DFT results

compound & case & functional & remark & result \\
\hline
gas-phase ReF$_6$···Zn(C$_2$H$_5$)$_2$ adduct formed prior to ligand exchange to Re(C$_2$H$_5$)F$_5$ and Zn(C$_2$H$_5$)F & spin multiplicity 2 & ωB97X-D3(BJ) & - & entropy at 298 K and 1 bar relative to the separated reactants -141.5 J/(mol K); total Hirshfeld charge on the first reactant's atoms 0.09 e; net spin population on the first reactant's atoms 1.00 \\
clean In$_{0.5}$Ga$_{0.5}$As(110) surface & O atom (in O2; bonded to O, and to Ga of the surface) of reacted O3 (split into O2 (on As and Ga) and O (on As and Ga)), coverage = 0.69/nm2 & HSE06 ΔSCF on r²SCAN+rVV10 geometries & not checked against measurements; the alloy is an ordered stand-in; other products may be lower; less sure, as electrons probably drifted into a level that the hole pulls down & core-level O 1s binding-energy shift (relative to O bonded to 2 O in gaseous O3) -11.50 eV \\
amorphous 2:1:2 indium-gallium-zinc oxide & Ga atom (neighbours O at 1.89, 1.92, 1.92 and 1.98 Å; H at 1.75 Å; nearest metal Ga at 2.98 Å; 1.75 Å from the defect) at interstitial H (charge -1; as H on metal; nearest metals Ga at 1.7 Å, In at 1.8 Å, Zn at 3.0 Å, In at 3.0 Å and Zn at 3.1 Å) & HSE06 ΔSCF on r²SCAN geometries & not checked against measurements; a learned potential made the glass; usually not the lowest form at this charge; includes a lasting rearrangement of the glass; without the cell's charged background, about 0.2 eV higher per unit of positive charge & core-level Ga 2p binding-energy shift (relative to its element's mean in the defect-free film) 0.00 eV \\
layered hexagonal Zn$_{0.67}$Mg$_{0.33}$O, held flat, with Y substituted on 12.5% of cation sites and 6.25% of cation sites left vacant for charge compensation & fully relaxed Zn$_{23}$Mg$_{16}$Y$_6$O$_{48}$ supercell, one special quasi-random structure & DFT-r2SCAN & not checked against measurements & lattice constant a 3.515 Å; lattice constant c 4.429 Å \\
diffusion of the interstitial H along the coincidence interface of Si-terminated NiSi2(111) with Ta-terminated WC-type TaN(0001) & 7:12 heterointerface supercell, azimuthal angle 10.9°, misfit strain of -1% and -1% accommodated in TaN & DFT-PBEsol & the same calculation in r2SCAN missed its lab check; an idealized interface & migration barrier (along [-101]) 1.11 eV; migration barrier (along [1-21]) 1.11 eV; migration barrier in the easiest direction minus the bulk's 0.70 eV; migration barrier in the easiest direction minus the bulk's, plus the segregation energy -0.96 eV \\
corundum (alumina) & Y-Zn pair (Y$_{\mathrm{Al}}$–Zn$_{\mathrm{Al}}$), charge +2, spin 3/2, about C1 symmetry, nucleus: Al with 6 O at 1.83 to 2.00 Å, 1.91 Å from the atom with the most spin & DD-PBE0 on HSE06 geometries & the ground state is unsure & quadrupole coupling eQVzz/h of ²⁷Al -3.33 MHz; net spin on the atom (in its Voronoi cell) -0.009 electrons \\
clean Pt(111) & ordered monolayer of the alkyne C20H38 (R-C≡CH → RCC* + ½ H2, R = octadecyl), 1-molecule cell, 5 molecules/nm² & rev-vdW-DF2 & not checked against measurements & reaction energy per molecule (from the uncoated surface and the gas, negative if favourable) -2.68 eV; reaction energy per area (from the uncoated surface and the gas, negative if favourable) -13.4 eV/nm²; work function of the uncoated surface 5.99 eV \\
NH* → H* + N* on NH-precovered Rh(211) (9.4 NH/nm²) & surface cell area 1.07 nm² & harmonic transition-state theory on RPBE//rev-vdW-DF2 & - & log10 of the forward rate constant in s⁻¹ (200 °C) 3.5; log10 of the forward rate constant in s⁻¹ (300 °C) 5.1; log10 of the forward rate constant in s⁻¹ (400 °C) 6.3 \\